First-principles data

| formula | space group | functional | result |
|---|---|---|---|
| LaYMg2 | Fm-3m, cubic | r2SCAN | minimum La–Mg interatomic distance 3.37 Å; minimum Y–Mg interatomic distance 3.37 Å |
| Y3ScS6 | P21/m, monoclinic | r2SCAN | minimum Sc–S interatomic distance 2.54 Å; minimum Y–S interatomic distance 2.64 Å |
| C4H9N7 | P21/m, monoclinic | r2SCAN+rVV10 | minimum H–N interatomic distance 1.02 Å; minimum C–H interatomic distance 1.08 Å; minimum C–N interatomic distance 1.32 Å; shortest N–N distance 1.32 Å |
| BaPt2Sb2 | C2/m, monoclinic | r2SCAN+rVV10 | minimum Pt–Sb interatomic distance 2.65 Å; minimum Ba–Pt interatomic distance 3.35 Å |
| TaV4Ga3 | Immm | r2SCAN | shortest V–V distance 2.54 Å; minimum V–Ga interatomic distance 2.64 Å; minimum Ta–V interatomic distance 2.68 Å; minimum Ta–Ga interatomic distance 2.69 Å |
| Ba2NiPt4Sb3 | P-4m2, tetragonal | r2SCAN | minimum Ni–Pt interatomic distance 2.63 Å; minimum Pt–Sb interatomic distance 2.63 Å; minimum Ba–Ni interatomic distance 3.47 Å |
| LiCrGeS3 | P21/m | r2SCAN+rVV10 | minimum Ge–S interatomic distance 2.38 Å; minimum Cr–S interatomic distance 2.40 Å; minimum Li–S interatomic distance 2.57 Å |
| BiInMoO6 | P-31c, trigonal | r2SCAN | minimum Mo–O interatomic distance 1.93 Å; minimum In–O interatomic distance 2.15 Å; minimum Bi–O interatomic distance 2.38 Å |
| CmTiO4 | P2/c, monoclinic | r2SCAN | minimum Ti–O interatomic distance 1.89 Å; Cm–O nearest-neighbor distance 2.25 Å |
| Mo2Rh3Pt3 | P-6m2, hexagonal | r2SCAN | shortest Rh–Rh distance 2.70 Å; minimum Mo–Rh interatomic distance 2.72 Å; minimum Mo–Pt interatomic distance 2.73 Å |
| MgRh2As | P4/mmm, tetragonal | r2SCAN | minimum Mg–Rh interatomic distance 2.66 Å; minimum Rh–As interatomic distance 2.66 Å |
| V3Cr7 | C2/m, monoclinic | r2SCAN | minimum V–Cr interatomic distance 2.52 Å; shortest Cr–Cr distance 2.54 Å |
| Mg5WRh6 | Immm | r2SCAN | minimum W–Rh interatomic distance 2.58 Å; minimum Mg–Rh interatomic distance 2.63 Å |
| ordered Mg0.75Hg0.25O | Pmn21, orthorhombic | r2SCAN | minimum Mg–O interatomic distance 1.96 Å; minimum Hg–O interatomic distance 2.25 Å |
| LaAuIn | P-62m, hexagonal | r2SCAN | minimum Au–In interatomic distance 2.88 Å; minimum La–Au interatomic distance 3.19 Å |
| ScMnPd6 | P4/mmm | r2SCAN | minimum Mn–Pd interatomic distance 2.76 Å; shortest Pd–Pd distance 2.76 Å; minimum Sc–Pd interatomic distance 2.79 Å |
| La8AuAl2 | C2/m, monoclinic | r2SCAN | minimum La–Au interatomic distance 3.14 Å; minimum La–Al interatomic distance 3.24 Å |
| CoIr3 | P4/mmm | r2SCAN | minimum Co–Ir interatomic distance 2.60 Å; shortest Ir–Ir distance 2.70 Å |
| FeSeS | P2/m | r2SCAN | minimum Fe–S interatomic distance 2.26 Å; minimum Fe–Se interatomic distance 2.32 Å |
| C4H6MnN6O3 | P21/c, monoclinic | r2SCAN+rVV10 | minimum O–H interatomic distance 0.97 Å; minimum C–N interatomic distance 1.17 Å; minimum Mn–N interatomic distance 2.13 Å |
| K3PbCe3S8 | R-3m, rhombohedral | r2SCAN+rVV10 | minimum Ce–S interatomic distance 2.75 Å; minimum Pb–S interatomic distance 2.93 Å; minimum K–S interatomic distance 3.18 Å |
| Cs3Au2Br | P4/mmm, tetragonal | r2SCAN | minimum Cs–Au interatomic distance 3.70 Å; minimum Cs–Br interatomic distance 3.72 Å |
| ScMg5Pd6 | P2/m, monoclinic | r2SCAN | minimum Mg–Pd interatomic distance 2.74 Å; minimum Sc–Pd interatomic distance 2.75 Å |
| AgCu2F5 | P21/m, monoclinic | r2SCAN+U | minimum Cu–F interatomic distance 1.87 Å; minimum Ag–F interatomic distance 2.47 Å |
| HgInBF4 | C2/m, monoclinic | r2SCAN+rVV10 | minimum B–F interatomic distance 1.40 Å; minimum In–F interatomic distance 2.61 Å; shortest Hg–Hg distance 3.02 Å |
| Ca2PtIn3 | P63/mmc, hexagonal | r2SCAN | minimum Pt–In interatomic distance 2.85 Å; minimum Ca–In interatomic distance 3.29 Å |
| SrCa2Ag6 | P6/mmm, hexagonal | r2SCAN | shortest Ag–Ag distance 2.70 Å; minimum Ca–Ag interatomic distance 3.31 Å; minimum Sr–Ag interatomic distance 3.34 Å |
| Ti2TaAl | Cmcm, orthorhombic | r2SCAN | minimum Ti–Ta interatomic distance 2.75 Å; minimum Ti–Al interatomic distance 2.77 Å |
| Mg3IrCu2In3 | P-62m | r2SCAN | minimum Mg–Ir interatomic distance 2.64 Å; minimum Mg–Cu interatomic distance 2.79 Å; minimum Ir–In interatomic distance 2.87 Å |
| La2AtBr5 | Pm, monoclinic | r2SCAN+rVV10 | minimum La–Br interatomic distance 3.07 Å; minimum La–At interatomic distance 3.38 Å |
| NdB6 | Pm-3m, cubic | r2SCAN | shortest B–B distance 1.65 Å; minimum Nd–B interatomic distance 3.03 Å |
| Na2TlPuCl8 | P2/m, monoclinic | r2SCAN+U | minimum Tl–Cl interatomic distance 2.50 Å; minimum Pu–Cl interatomic distance 2.66 Å; minimum Na–Cl interatomic distance 2.73 Å |